Computed values

AgOsPr4 (space group F-43m) by r²SCAN+rVV10 -> formation enthalpy -0.1 eV atom⁻¹
1T-HfTe2 by r²SCAN+D4 -> formation enthalpy -1.0 eV atom⁻¹
V3Sr2O9 (space group Cc) by r2SCAN -> formation enthalpy -3.0 eV atom⁻¹
AgCu8Mg16In7Se32 (space group P1) by r²SCAN+rVV10 -> formation enthalpy -0.9 eV atom⁻¹
defect chalcopyrite Al2CdTe4 by r2SCAN -> formation enthalpy -0.6 eV atom⁻¹
Ca48Ge7MoO64 (space group Fm-3m) by r2SCAN -> formation enthalpy -3.0 eV atom⁻¹
Y8Zr24BN32 (space group R3m), no spin by r2SCAN -> formation enthalpy -1.8 eV atom⁻¹
KHgNO3Br2 (space group P63/mmc) by r²SCAN+rVV10 -> formation enthalpy -0.8 eV atom⁻¹
YSeCl (space group Pmmn) by r2SCAN -> formation enthalpy -2.4 eV atom⁻¹
Pb15CdZr16O48 (space group Imm2) by HSE06 -> formation enthalpy -2.5 eV atom⁻¹
MgAuZn2 (space group Cmcm) by r2SCAN -> formation enthalpy -0.3 eV atom⁻¹
CrRbF4 (space group P4/mbm) by r²SCAN+U -> formation enthalpy -3.1 eV atom⁻¹
BiYBa2O6 (space group R-3) by r2SCAN -> formation enthalpy -2.7 eV atom⁻¹
Bi6Ca4O13 (space group Amm2) by r2SCAN -> formation enthalpy -2.0 eV atom⁻¹
InScN2 (space group Pna21) by r2SCAN -> formation enthalpy -1.0 eV atom⁻¹
Mg(SH)Cl (space group P63mc) by r²SCAN+rVV10 -> formation enthalpy -1.3 eV atom⁻¹
olivine MnMgSiO4 by r²SCAN+U -> formation enthalpy -2.9 eV atom⁻¹
AuCd8Hg7Te8S8 (space group P1) by r²SCAN+rVV10 -> formation enthalpy -0.4 eV atom⁻¹
Th4As3S (space group P2/c) by r2SCAN -> formation enthalpy -1.7 eV atom⁻¹
YHfSn (space group P4/nmm) by PBEsol -> formation enthalpy -0.6 eV atom⁻¹
Mo8Ga15BO48 (space group Fmm2) by r²SCANh -> formation enthalpy -2.0 eV atom⁻¹
Ga3Ni7 (space group C2/m) by r2SCAN -> formation enthalpy -0.3 eV atom⁻¹
stannite CuZn2GaSe4 (space group I-42m) by r²SCAN+rVV10 -> formation enthalpy -0.7 eV atom⁻¹
V9C2N4 (space group P-3c1) by r2SCAN -> formation enthalpy -1.0 eV atom⁻¹